Computed values

transition-state theory on optB88-vdW//r2SCAN+rVV10 gives the reaction O-H* + ZnEt2 → O-ZnEt* + C2H6 (ZnEt2 = diethylzinc) on a-Al2O3 with an OH site density of 7.2 sites/nm² (lateral cell area 1.11 nm², under 10 Pa of gas) (remark: r2SCAN+rVV10 missed its lab check on sticking probabilities; one patch of a glass that a learned potential made; the slab has a lower form) an activation energy of the reaction from the adsorbed state, from the local Arrhenius slope at 250 °C of 0.38 eV, a log10 of the rate constant from the adsorbed state in s⁻¹ at 250 °C of 8.4, a log10 of the reverse rate constant in s⁻¹ at 250 °C of -3.2 and a base-10 logarithm of the reactive sticking coefficient, 250 °C of -0.1.
RPBE + transition-state theory with r2SCAN vibrations gives a silicon self-interstitial in tantalum silicide TaSi2 in P6222, hexagonal (remark: the same calculation in r2SCAN missed its lab check on diffusion in compounds) a log10 of the defect diffusion coefficient along the c axis in cm²/s at 300 °C of -5.6.
HSE06 ΔSCF on r2SCAN geometries gives an In atom (with a share of the trapped electrons; neighbours O at 2.15, 2.16, 2.27, 2.34 and 2.37 Å; nearest metal Ga at 2.60 Å; 2.34 Å from the defect) at an O vacancy holding one H (charge -1; as H on metal; the missing O was bonded to 1 In, 1 Ga and 2 Zn; nearest metals Ga at 1.9 Å, Zn at 2.1 Å, In at 2.3 Å, Ga at 2.4 Å and Zn at 2.5 Å) in amorphous InGaZnO4 (cooled at 270 K/ps) (remark: not checked against measurements; a learned potential made the glass; metals trap two of the electrons, and in HSE06 such forms are almost never as stable as charge +1; without the cell's charged background, about 0.2 eV higher per unit of positive charge) an In 3d core-level binding energy shift relative to the In average in the defect-free film of -0.83 eV.
r2SCAN with spin–orbit coupling gives YCu4In intermetallic in F-43m, cubic (at the r2SCAN equilibrium geometry) (remark: its Fermi surface is small, so slight doping could change this greatly) a product of bulk resistivity and electron mean free path, ρ₀λ, for constant mean free path of 260 ×10⁻¹⁶ Ω m².
r2SCAN on r2SCAN+rVV10 geometries predicts that a free-standing (001) film of 6 cation layers cut from anatase (I41/amd) TiO2 (at +2% biaxial strain, bare) (remark: not checked against measurements) has a surface energy per unit area (mean of both faces, relative to the equally strained crystal) of 1.22 J m⁻² and an absolute value of the vacuum-level discontinuity across the film of 0.00 eV.
PBE0-D3(BJ) on r2SCAN+rVV10 geometries predicts that the reaction Si-C + H2O → Si-OH + H-C of one molecule with one Si-C bond in amorphous SiOCN with 11% H (modelled as Si40O40N18C10H14) (at one 1.98 Å bond picked for a low transition state and for a low product, with the attacked Si bonded to 2 O, 1 N and 1 C, and the leaving C to 2 H and 2 Si at angles of 97°, 109° and 140° to the bond) (remark: the same calculation in r2SCAN+rVV10 missed its lab check on reaction energies; the glass is a bond-switching model) has a reaction energy relative to the gas-phase molecule and the pristine glass (negative = exothermic) of -3.16 eV.
scalar-relativistic r2SCAN predicts that the isolated neutral Si–Hg diatomic system (lowest state found, E(AB) − E(A) − E(B)) (remark: not checked against measurements) has an interatomic potential at 0.6 Å of 906.4 eV, an interatomic potential at 0.7 Å of 543.1 eV, an interatomic potential at 0.8 Å of 339.7 eV, an interatomic potential at 0.9 Å of 213.0 eV, an interatomic potential at 1 Å of 133.6 eV and an interatomic potential at 1.1 Å of 84.57 eV.
transition-state theory on r2SCAN+rVV10 gives the reaction HfCp2Me2 → Hf(C5H5)2Me* + Me* (HfCp2Me2 = bis(cyclopentadienyl)dimethylhafnium) on bare (111) face of copper (lateral cell area 0.88 nm², under 10 Pa of gas) (remark: this method missed its lab check on sticking probabilities; a lower path may exist; with estimated vibrations) an activation energy of the reaction from the adsorbed state, from the local Arrhenius slope at 250 °C of 0.76 eV, a log10 of the prefactor of the reaction from the adsorbed state in s⁻¹ at 250 °C of 11.5, a log10 of the rate constant from the adsorbed state in s⁻¹ at 250 °C of 4.2, a log10 of the reverse rate constant in s⁻¹ at 250 °C of 4.6 and a log10 of the site-normalised forward rate (s⁻¹) at 250 °C, reverse step neglected of -0.7.
r2SCAN+rVV10 predicts that a C atom (in C12H10Mo; bonded to 2 C and Mo, and to 2 Ru of the surface; one of 2 alike) of reacted Mo(C6H6)2 (split into C12H10Mo (on Ru) and 2 × H (on Ru)) on adsorbate-free Ru (0001) facet (adsorbed at an areal density of 0.99/nm²) (remark: other products may be lower) has a r(C-C) of 1.43 Å, a C–Mo bond length of 2.37 Å, a closest C–Ru contact distance to the surface of 2.02 Å, a maximum C–Ru bond distance to the substrate of 2.48 Å and a z coordinate relative to the highest non-hydrogen atom of the slab without adsorbate of 1.8 Å.
r2SCAN-D4//ωB97X-D3(BJ) predicts that the Bi(NH2)2⁻ + NH2 channel of dissociative attachment to Bi(NH2)3 in the gas phase (remark: not checked against measurements) has a 0 K thermochemical limit for the reaction of 1.34 eV.
r2SCAN + a Boltzmann size-effect model predicts that the nickel copper antimonide NiCuSb2 in P-3m1, trigonal (monocrystalline with (10-10) top facet, current flow in the plane of that facet and normal to [-12-10], zero surface specularity) (remark: not checked against measurements; its bulk resistivity comes from a calculation that missed its lab check) has a square-wire resistivity at 295 K and 5 nm linewidth of 48.4 uOhm cm, a square-wire resistivity at 295 K and 10 nm linewidth of 31.4 uOhm cm and a square-wire resistivity at 295 K and 20 nm linewidth of 22.4 uOhm cm.
ωB97M-V/SMD//B3LYP-D4 gives the reaction of Si(OH)3-OH with HF in water that breaks the Si-O bond (1 M etchant, 3 more waters treated explicitly, associative channel) (remark: this method missed its lab check) an electronic energy of the post-reaction complex with respect to the separated reactants of -61.6 kJ/mol.